Compound  Space group  Method  ΔH_f [eV/atom]
Ag2Mn2GeS6  C2/m  r2SCAN meta-GGA  -0.53
Na2CrNpO6  P21/c  r2SCAN meta-GGA  -2.47
ClGaO₂Sr  C2/m, no. 12  r2SCAN meta-GGA  -2.55
NiPd₄  R3̄m, no. 166  r2SCAN meta-GGA  -0.01
Ce₃PuSe₈Tl₄  R3̄m, no. 166  r²SCAN+rVV10  -1.52
Ag₄In₃MgSr₂  P4̄m2, no. 115  r2SCAN meta-GGA  -0.31
NbO₉Sr₃Ti₂  P3̄m1, no. 164  r²SCAN+U  -3.38
Ir₄La₃Zr₇  C2/m, no. 12  r2SCAN meta-GGA  -0.57
AuPd₂Sr₂  Immm, no. 71  r2SCAN meta-GGA  -0.71
Ge₄La₂MnPt₃  P4̄m2, no. 115  r2SCAN meta-GGA  -0.96
La3Pd2Sn3  Cmcm  r2SCAN meta-GGA  -0.96
AgCTi₂  R3̄m, no. 166  r2SCAN meta-GGA  -0.53
Pd₂Sr₆Zn  P3̄1m, no. 162  r2SCAN meta-GGA  -0.31
Ag₅Pd₅Sr₂  Pmmm, no. 47  r2SCAN meta-GGA  -0.35
SrSn5Te6  C2/m  r²SCAN+rVV10  -0.55
BaRbS₄Ta  Pnma, no. 62  r²SCAN+rVV10  -1.74